Calculated properties

AlHN₂V in P6̄m2, +1% biaxial strain in the (0001) plane by DFT (PBEsol) -> lattice parameter along the a axis 2.937 Å, cell length c 5.993 Å, crystal density 3.965 g/cm^3, average distance from each atom to its closest neighbor 1.830 Å, shortest V–neighbor distance in the first coordination shell 2.042 Å, distance from vanadium to the furthest atom in its first coordination sphere 2.042 Å
Ba₂Mn₃O₈Y in P4/mmm by PBE+U -> lattice parameter along the a axis 3.960 Å, cell length c 11.84 Å
B₆La in Pm3̄m by DFT (PBE) -> lattice parameter along the a axis 4.153 Å, crystal density 4.725 g/cm^3, average distance from each atom to its closest neighbor 1.858 Å [experiment: a = 4.156 Å (cubic hexaboride), density = 4.73 g/cm³]
F₇FeLi₂Pd in Imma by PBE+U -> lattice parameter along the a axis 7.620 Å, length of lattice vector b 10.66 Å, cell length c 7.101 Å
NbO₆RuSr₂ in I4/m, -3% biaxial strain in the (001) plane by DFT (PBE) -> lattice parameter along the a axis 5.476 Å, cell length c 8.241 Å, crystal density 6.253 g/cm^3, average distance from each atom to its closest neighbor 2.103 Å, shortest Nb–neighbor distance in the first coordination shell 1.954 Å, distance from niobium to the furthest atom in its first coordination sphere 2.039 Å
InN₂Y in P4/mmm by DFT (PBEsol) -> lattice parameter along the a axis 3.372 Å, cell length c 4.770 Å, crystal density 7.093 g/cm^3, average distance from each atom to its closest neighbor 2.385 Å, shortest N–neighbor distance in the first coordination shell 2.385 Å, distance from nitrogen to the furthest atom in its first coordination sphere 2.385 Å
VNbS4, sheet by DFT (LDA) -> lattice parameter along the a axis 3.189 Å, length of lattice vector b 5.519 Å, average distance from each atom to its closest neighbor 2.351 Å, separation of the outermost nuclei along the surface normal 3.087 Å, shortest V–neighbor distance in the first coordination shell 2.331 Å, distance from vanadium to the furthest atom in its first coordination sphere 2.346 Å
AgAu₄La₂Pb in R3̄m, -2% biaxial strain in the (10-10) plane by DFT (PBE) -> lattice parameter along the a axis 5.249 Å, cell length c 24.73 Å, crystal density 12.01 g/cm^3, average distance from each atom to its closest neighbor 3.016 Å, shortest Ag–neighbor distance in the first coordination shell 2.958 Å, distance from silver to the furthest atom in its first coordination sphere 3.493 Å
Na2Bi2S3Se in Imm2, -1.6% uniaxial strain along [001] by DFT (PBE) -> lattice parameter along the a axis 5.736 Å, length of lattice vector b 5.803 Å, cell length c 11.76 Å, crystal density 5.424 g/cm^3, average distance from each atom to its closest neighbor 2.830 Å, shortest S–neighbor distance in the first coordination shell 2.786 Å
GaPt₈SbSc₂ in R3m by DFT (PBEsol) -> lattice parameter along the a axis 5.260 Å, cell length c 26.09 Å, crystal density 14.68 g/cm^3, average distance from each atom to its closest neighbor 2.696 Å, shortest Sc–neighbor distance in the first coordination shell 2.826 Å, distance from scandium to the furthest atom in its first coordination sphere 3.529 Å
CuSn₄ in Ccce, +2% biaxial strain in the (001) plane by DFT (PBE) -> lattice parameter along the a axis 6.580 Å, length of lattice vector b 12.14 Å, cell length c 6.279 Å, crystal density 7.132 g/cm^3, average distance from each atom to its closest neighbor 2.800 Å, shortest Sn–neighbor distance in the first coordination shell 2.800 Å
CN₂Zr₃ in C2/m, C2/m order with 44% unlike pairs by DFT (PBE) -> lattice parameter along the a axis 17.02 Å, length of lattice vector b 3.278 Å, cell length c 5.683 Å, crystal density 6.967 g/cm^3, average distance from each atom to its closest neighbor 2.304 Å, angle β between the conventional lattice vectors a and c 109.4 deg
ordered Mn₃Sn₀.₅Ge₀.₅C in P4/mmm, +1% uniaxial strain along [001] by DFT (PBE) -> lattice parameter along the a axis 3.840 Å, cell length c 7.777 Å, crystal density 7.893 g/cm^3, average distance from each atom to its closest neighbor 2.080 Å, shortest Sn–neighbor distance in the first coordination shell 2.715 Å, distance from tin to the furthest atom in its first coordination sphere 2.806 Å
ordered Ba₀.₅Sr₀.₅TiO₃ in P4/mmm by DFT (PBEsol) -> lattice parameter along the a axis 3.935 Å, cell length c 7.866 Å, crystal density 5.682 g/cm^3, average distance from each atom to its closest neighbor 2.119 Å
Al₃O₆Sc in P3̄m1, -2% biaxial strain in the (0001) plane by DFT (PBEsol) -> lattice parameter along the a axis 3.054 Å, cell length c 11.75 Å, crystal density 3.885 g/cm^3, average distance from each atom to its closest neighbor 1.882 Å, shortest Al–neighbor distance in the first coordination shell 1.763 Å, distance from aluminum to the furthest atom in its first coordination sphere 1.994 Å
N₅Nb₃V₂ in Amm2, -1% biaxial strain in the (100) plane by DFT (PBEsol) -> lattice parameter along the a axis 2.781 Å, length of lattice vector b 14.13 Å, cell length c 4.890 Å, crystal density 7.788 g/cm^3, average distance from each atom to its closest neighbor 2.122 Å, shortest Nb–neighbor distance in the first coordination shell 2.166 Å
GeO₆Si₂ in C222 by DFT (PBEsol) -> lattice parameter along the a axis 5.143 Å, length of lattice vector b 9.045 Å, cell length c 5.667 Å, crystal density 2.832 g/cm^3, average distance from each atom to its closest neighbor 1.630 Å, shortest Ge–neighbor distance in the first coordination shell 1.733 Å
Cs₂Pd₂PtS₄ in Fmmm by DFT (r2SCAN) -> lattice parameter along the a axis 6.304 Å, length of lattice vector b 10.91 Å, cell length c 14.21 Å, crystal density 5.447 g/cm^3, average distance from each atom to its closest neighbor 2.656 Å
AlO₃Sc in Pm3̄m by DFT (LDA) -> lattice parameter along the a axis 3.580 Å, crystal density 4.341 g/cm^3, average distance from each atom to its closest neighbor 1.938 Å [experiment: AlO3Sc (perovskite, Pnma): density = 4.28 g/cm³]
AsIn₃Sb₂ in Imm2, +1.5% uniaxial strain along [100] by DFT (PBE) -> lattice parameter along the a axis 4.667 Å, length of lattice vector b 13.77 Å, cell length c 6.408 Å, crystal density 5.347 g/cm^3, average distance from each atom to its closest neighbor 2.755 Å, shortest In–neighbor distance in the first coordination shell 2.685 Å
AlCoCuRu in F4̄3m by DFT (PBEsol) -> lattice parameter along the a axis 5.786 Å, crystal density 8.592 g/cm^3, average distance from each atom to its closest neighbor 2.505 Å
CrFeZr in Amm2 by DFT (PBE) -> lattice parameter along the a axis 8.288 Å, length of lattice vector b 4.983 Å, cell length c 8.485 Å
MnO₃P in P4mm, at 5 GPa by DFT (PBEsol) -> lattice parameter along the a axis 3.673 Å, cell length c 3.776 Å, crystal density 4.364 g/cm^3, average distance from each atom to its closest neighbor 1.853 Å, average Mn-site bond length (first coordination sphere) 1.742 Å
Sc2VCo5B2 in P4/mbm by DFT (PBE) -> lattice parameter along the a axis 8.650 Å, cell length c 3.008 Å